hexagonal MoB<sub>2</sub> (P6<sub>3</sub>/mmc) by DFT (r2SCAN) => mean Bader effective charge Q<sub>B</sub> of Mo 0.96 e, mean Bader effective charge Q<sub>B</sub> of B -0.48 e
monoclinic Ba<sub>6</sub>RhTe<sub>2</sub>I<sub>3</sub> (C2/m) by r2SCAN+rVV10 => mean Bader effective charge Q<sub>B</sub> of Ba 1.25 e, mean Bader effective charge Q<sub>B</sub> of Rh -2.03 e, mean Bader effective charge Q<sub>B</sub> of Te -1.44 e, mean Bader effective charge Q<sub>B</sub> of I -0.87 e
tetragonal Zr<sub>3</sub>As (P4<sub>2</sub>/n) by DFT (r2SCAN) => mean Bader effective charge Q<sub>B</sub> of Zr 0.66 e, mean Bader effective charge Q<sub>B</sub> of As -1.97 e
tetragonal Ba<sub>2</sub>Mg<sub>4</sub>GaGe<sub>3</sub> (P-4m2) by DFT (r2SCAN) => mean Bader effective charge Q<sub>B</sub> of Ba 1.19 e, mean Bader effective charge Q<sub>B</sub> of Mg 1.47 e, mean Bader effective charge Q<sub>B</sub> of Ga -1.27 e, mean Bader effective charge Q<sub>B</sub> of Ge -2.33 e
tetragonal Y<sub>2</sub>Pt<sub>4</sub>Zn<sub>3</sub>Al (P-4m2) by DFT (r2SCAN) => mean Bader effective charge Q<sub>B</sub> of Y 1.87 e, mean Bader effective charge Q<sub>B</sub> of Pt -1.58 e, mean Bader effective charge Q<sub>B</sub> of Zn 0.24 e, mean Bader effective charge Q<sub>B</sub> of Al 1.87 e
Hf6N (P-31c) by DFT (r2SCAN) => mean Bader effective charge Q<sub>B</sub> of Hf 0.33 e, mean Bader effective charge Q<sub>B</sub> of N -2.00 e
NiRuGe2 (Pmc21) by DFT (r2SCAN) => mean Bader effective charge Q<sub>B</sub> of Ni -0.13 e, mean Bader effective charge Q<sub>B</sub> of Ru -0.29 e, mean Bader effective charge Q<sub>B</sub> of Ge 0.21 e
tetragonal SrFe<sub>2</sub>C<sub>2</sub> (I4/mmm) by DFT (r2SCAN) => mean Bader effective charge Q<sub>B</sub> of Sr 1.37 e, mean Bader effective charge Q<sub>B</sub> of Fe 0.64 e, mean Bader effective charge Q<sub>B</sub> of C -1.32 e
orthorhombic LaFe<sub>2</sub>Al<sub>5</sub> (Immm) by DFT (r2SCAN) => mean Bader effective charge Q<sub>B</sub> of La 1.39 e, mean Bader effective charge Q<sub>B</sub> of Fe -3.07 e, mean Bader effective charge Q<sub>B</sub> of Al 0.95 e
CsYInSe3 (P21/m) by r2SCAN+rVV10 => mean Bader effective charge Q<sub>B</sub> of Cs 0.80 e, mean Bader effective charge Q<sub>B</sub> of Y 1.95 e, mean Bader effective charge Q<sub>B</sub> of In 0.70 e, mean Bader effective charge Q<sub>B</sub> of Se -1.15 e
CsK2AuO2 (Pnma) by DFT (r2SCAN) => mean Bader effective charge Q<sub>B</sub> of Cs 0.79 e, mean Bader effective charge Q<sub>B</sub> of K 0.81 e, mean Bader effective charge Q<sub>B</sub> of Au 0.06 e, mean Bader effective charge Q<sub>B</sub> of O -1.23 e
Nb3WSe8 (Cm) by r2SCAN+rVV10 => mean Bader effective charge Q<sub>B</sub> of Nb 1.53 e, mean Bader effective charge Q<sub>B</sub> of W 1.14 e, mean Bader effective charge Q<sub>B</sub> of Se -0.72 e
monoclinic Cs<sub>3</sub>RbTl<sub>2</sub>F<sub>6</sub> (C2/m) by DFT (r2SCAN) => mean Bader effective charge Q<sub>B</sub> of Cs 0.89 e, mean Bader effective charge Q<sub>B</sub> of Rb 0.89 e, mean Bader effective charge Q<sub>B</sub> of Tl 0.82 e, mean Bader effective charge Q<sub>B</sub> of F -0.87 e
orthorhombic Ca<sub>3</sub>Mg<sub>2</sub>Zn (Cmcm) by DFT (r2SCAN) => mean Bader effective charge Q<sub>B</sub> of Ca 1.02 e, mean Bader effective charge Q<sub>B</sub> of Mg -0.10 e, mean Bader effective charge Q<sub>B</sub> of Zn -2.86 e
monoclinic C<sub>18</sub>H<sub>16</sub>O<sub>5</sub> (Cc) by r2SCAN+rVV10 => mean Bader effective charge Q<sub>B</sub> of C 0.27 e, mean Bader effective charge Q<sub>B</sub> of H 0.07 e, mean Bader effective charge Q<sub>B</sub> of O -1.17 e
NaCl-type LuBi by r2SCAN+rVV10 => mean Bader effective charge Q<sub>B</sub> of Lu 1.66 e, mean Bader effective charge Q<sub>B</sub> of Bi -1.66 e
monoclinic K<sub>2</sub>BaZn<sub>2</sub>O<sub>4</sub> (C2/m) by DFT (r2SCAN) => mean Bader effective charge Q<sub>B</sub> of K 0.82 e, mean Bader effective charge Q<sub>B</sub> of Ba 1.51 e, mean Bader effective charge Q<sub>B</sub> of Zn 1.15 e, mean Bader effective charge Q<sub>B</sub> of O -1.36 e
orthorhombic Ca<sub>2</sub>LaNi (Amm2) by DFT (r2SCAN) => mean Bader effective charge Q<sub>B</sub> of La 0.78 e, mean Bader effective charge Q<sub>B</sub> of Ni -1.83 e
orthorhombic BaSr<sub>2</sub>SnSe<sub>4</sub> (Imma) by r2SCAN+rVV10 => mean Bader effective charge Q<sub>B</sub> of Ba 1.42 e, mean Bader effective charge Q<sub>B</sub> of Sr 1.50 e, mean Bader effective charge Q<sub>B</sub> of Sn 0.95 e, mean Bader effective charge Q<sub>B</sub> of Se -1.34 e
rhombohedral Sc(IO<sub>3</sub>)<sub>3</sub> (R-3) by r2SCAN+rVV10 => mean Bader effective charge Q<sub>B</sub> of Sc 2.19 e, mean Bader effective charge Q<sub>B</sub> of I 2.74 e, mean Bader effective charge Q<sub>B</sub> of O -1.16 e
tetragonal Ti<sub>4</sub>WPd<sub>3</sub> (P4/mmm) by DFT (r2SCAN) => mean Bader effective charge Q<sub>B</sub> of Ti 1.32 e, mean Bader effective charge Q<sub>B</sub> of W -1.26 e, mean Bader effective charge Q<sub>B</sub> of Pd -1.34 e
hexagonal Nb<sub>4</sub>SnC<sub>2</sub>Bi (P-6m2) by DFT (r2SCAN) => mean Bader effective charge Q<sub>B</sub> of Nb 1.29 e, mean Bader effective charge Q<sub>B</sub> of Sn -0.69 e, mean Bader effective charge Q<sub>B</sub> of C -1.89 e, mean Bader effective charge Q<sub>B</sub> of Bi -0.68 e
orthorhombic Cr<sub>5</sub>CoIr<sub>6</sub> (Immm) by DFT (r2SCAN) => mean Bader effective charge Q<sub>B</sub> of Cr 0.97 e, mean Bader effective charge Q<sub>B</sub> of Co 0.36 e, mean Bader effective charge Q<sub>B</sub> of Ir -0.87 e
orthorhombic Mg<sub>3</sub>MnN<sub>3</sub> (Cmcm) by DFT (r2SCAN) => mean Bader effective charge Q<sub>B</sub> of Mg 1.70 e, mean Bader effective charge Q<sub>B</sub> of Mn 0.72 e, mean Bader effective charge Q<sub>B</sub> of N -1.94 e